Computed values

1. ordered Ga<sub>0.5</sub>Al<sub>0.5</sub>As (R3m), Sn substituting for Ga (site 2 of 2), 25% Sn substitution: r2SCAN (remark: doubtful: the moment doesn't fit the electron count, so bands are partly filled on this k-mesh) total magnetization of the cell 0.718 Bohr magnetons, highest spin moment of any atom 0.139 Bohr magnetons
2. double perovskite strontium nickel tungstate (I4/m), Mo substituting for W, substituted fraction x = 1/4: PBE total magnetization of the cell 8 Bohr magnetons, highest spin moment of any atom 1.627 Bohr magnetons
3. CaCl2 (R-3m), S substituting for Cl, 1 in 32: LDA total magnetization of the cell 0.999 Bohr magnetons, highest spin moment of any atom 0.423 Bohr magnetons
4. alpha-Si3N4 (P31c), S substituting for N (site 3 of 4), 1 in 16: SCAN total magnetization of the cell 1 Bohr magnetons, highest spin moment of any atom 0.190 Bohr magnetons
5. ordered Hg<sub>0.5</sub>Zn<sub>0.5</sub>Te (P-4m2), Bi substituting for Te, 5% Bi substitution: PBE (remark: doubtful: the moment doesn't fit the electron count, so bands are partly filled on this k-mesh) total magnetization of the cell 0.516 Bohr magnetons, highest spin moment of any atom 0.052 Bohr magnetons
6. Mg<sub>2</sub>Zn<sub>4</sub>S<sub>5</sub>Se (P3m1), As substituting for S (site 5 of 5), substituted fraction x = 1/15: vdW-DF2 total magnetization of the cell 1 Bohr magnetons, highest spin moment of any atom 0.564 Bohr magnetons
7. ordered Mg<sub>0.5</sub>Zn<sub>0.5</sub>O (Pmn2<sub>1</sub>), Mn substituting for Zn, substituted fraction x = 1/8: PBE total magnetization of the cell 5.001 Bohr magnetons, highest spin moment of any atom 4.342 Bohr magnetons
8. half-Heusler TiPtSn, vanadium substituting for Ti, substituted fraction x = 1/8: r2SCAN total magnetization of the cell 1 Bohr magnetons, highest spin moment of any atom 1.721 Bohr magnetons
9. ScAlTa<sub>2</sub>O<sub>8</sub> (Imm2), N substituting for O (site 1 of 4), substituted fraction x = 1/24: RPBE total magnetization of the cell 1 Bohr magnetons, highest spin moment of any atom 0.595 Bohr magnetons
10. Li2SiO3 (Cmc21), neutral Li-on-Si antisite, 48-atom cell: PBEsol+D3 total magnetization of the cell 3 Bohr magnetons, highest spin moment of any atom 1.063 Bohr magnetons
11. Al3GaN4 (Pm-3m), Se substituting for N (next to 6 Al), 1 in 16: r²SCAN+D3(BJ) (remark: doubtful) total magnetization of the cell 0.344 Bohr magnetons, highest spin moment of any atom 0.025 Bohr magnetons
12. ZnCo<sub>2</sub>S<sub>4</sub> (I4<sub>1</sub>/amd), P substituting for S, substituted fraction x = 1/16: PBEsol (remark: doubtful) total magnetization of the cell 0.144 Bohr magnetons, highest spin moment of any atom 0.020 Bohr magnetons
13. zirconium germanate (ZrGeO<sub>4</sub>) (Cmmm), neutral vacant Ge site, 24-atom host supercell: PBEsol total magnetization of the cell 4 Bohr magnetons, highest spin moment of any atom 0.876 Bohr magnetons
14. Na<sub>4</sub>Li<sub>2</sub>MnCl<sub>8</sub> (I4/mmm), S substituting for Cl (next to 2 Li and 4 Na), substituted fraction x = 1/16: r2SCAN (remark: doubtful: the moment doesn't fit the electron count, so bands are partly filled on this k-mesh) total magnetization of the cell 10.33 Bohr magnetons, highest spin moment of any atom 4.335 Bohr magnetons
15. GeSi<sub>2</sub>N<sub>4</sub> (Pm), neutral vacant N site (site 8 of 8), 28-atom host supercell: LDA (remark: doubtful) total magnetization of the cell 0.305 Bohr magnetons, highest spin moment of any atom 0.065 Bohr magnetons
16. ZrTiO4 (I-4m2), neutral O vacancy (next to 2 Ti and 1 Zr), under -1% of biaxial strain in the (001) plane, 30-atom cell: PBE (remark: doubtful: the moment doesn't fit the electron count, so bands are partly filled on this k-mesh) total magnetization of the cell 1.111 Bohr magnetons, highest spin moment of any atom 0.387 Bohr magnetons
17. ordered InTe<sub>0.25</sub>Se<sub>0.5</sub>S<sub>0.25</sub> (P3m1), N substituting for S, substituted fraction x = 1/4: LDA (remark: doubtful: the moment doesn't fit the electron count, so bands are partly filled on this k-mesh) total magnetization of the cell 0.885 Bohr magnetons, highest spin moment of any atom 0.185 Bohr magnetons
18. ordered In<sub>0.75</sub>Ga<sub>0.25</sub>Se (P3m1), Cl substituting for Se (site 1 of 4), substituted fraction x = 1/16: PBE+D3(BJ) (remark: doubtful: the moment doesn't fit the electron count, so bands are partly filled on this k-mesh) total magnetization of the cell 0.556 Bohr magnetons, highest spin moment of any atom 0.052 Bohr magnetons
19. ordered Na<sub>0.5</sub>Li<sub>0.5</sub>TaO<sub>3</sub> (R3), W substituting for Ta (site 2 of 2), substituted fraction x = 1/8: PBEsol (remark: doubtful) total magnetization of the cell 0.333 Bohr magnetons, highest spin moment of any atom 0.088 Bohr magnetons
20. 3C-silicon carbide, Al substituting for Si, substituted fraction x = 1/16: PBE0 (remark: doubtful) total magnetization of the cell 1 Bohr magnetons
21. Y2TaNbO8 (C2), neutral Y vacancy (site 1 of 2), 24-atom cell: PBEsol (remark: doubtful: the cell isn't fully relaxed) total magnetization of the cell 2.997 Bohr magnetons, highest spin moment of any atom 0.503 Bohr magnetons
22. CsO<sub>3</sub>Cl (P2<sub>1</sub>/m), Se substituting for Cl, 25% Se substitution: LDA total magnetization of the cell 1 Bohr magnetons, highest spin moment of any atom 0.144 Bohr magnetons
23. ordered In<sub>0.5</sub>Al<sub>0.5</sub>P<sub>0.5</sub>Sb<sub>0.5</sub> (P3m1), neutral vacant P site, 36-atom host supercell: PBE0 total magnetization of the cell 1 Bohr magnetons, highest spin moment of any atom 0.063 Bohr magnetons
24. ordered Si<sub>0.5</sub>Ge<sub>2.5</sub>N<sub>4</sub> (Pm), neutral vacant Ge site (site 1 of 5), 28-atom host supercell: PBEsol+D3 (remark: doubtful: the moment doesn't fit the electron count, so bands are partly filled on this k-mesh) total magnetization of the cell 3.603 Bohr magnetons, highest spin moment of any atom 0.875 Bohr magnetons
25. LaSi<sub>2</sub>TaO<sub>8</sub> (I-4m2), neutral vacant La site, 48-atom host supercell: r2SCAN total magnetization of the cell 3 Bohr magnetons, highest spin moment of any atom 0.234 Bohr magnetons
26. ordered In<sub>0.5</sub>Al<sub>0.5</sub>N (P3m1), neutral vacant N site (next to 1 Al and 3 In), biaxially strained by +1.6% in the (0001) plane (ordered-cell indices), supercell of 36 atoms: AM05 (remark: doubtful) total magnetization of the cell 0.001 Bohr magnetons, highest spin moment of any atom 0.000 Bohr magnetons
27. ordered ScIn<sub>0.5</sub>Al<sub>0.5</sub>O<sub>3</sub> (R3), Pb substituting for Al, substituted fraction x = 1/4: LDA total magnetization of the cell 1 Bohr magnetons, highest spin moment of any atom 0.418 Bohr magnetons
28. CaFCl (P6<sub>3</sub>/mmc), neutral vacant F site, 24-atom host supercell: PBE total magnetization of the cell 1 Bohr magnetons, highest spin moment of any atom 0.054 Bohr magnetons
29. NaBiSSe (R3m), Zn substituting for Na, substituted fraction x = 1/7: revPBE (remark: doubtful: the moment doesn't fit the electron count, so bands are partly filled on this k-mesh) total magnetization of the cell 0.761 Bohr magnetons, highest spin moment of any atom 0.166 Bohr magnetons
30. α-Bi<sub>2</sub>SeO<sub>5</sub> (Aem2), neutral vacant Bi site (site 2 of 3), 32-atom host supercell: PBEsol+D3 total magnetization of the cell 1 Bohr magnetons, highest spin moment of any atom 0.606 Bohr magnetons
31. ordered Sn<sub>0.75</sub>Si<sub>0.25</sub>O<sub>2</sub> (Cmmm), neutral vacant Sn site (site 1 of 2), 24-atom host supercell: PBE+D3 total magnetization of the cell 3.98 Bohr magnetons, highest spin moment of any atom 0.725 Bohr magnetons
32. ordered Cd<sub>0.5</sub>Zn<sub>0.5</sub>S<sub>0.5</sub>Se<sub>0.5</sub> (P3m1), P substituting for S, substituted fraction x = 1/9: PBE (remark: doubtful) total magnetization of the cell 0.472 Bohr magnetons, highest spin moment of any atom 0.221 Bohr magnetons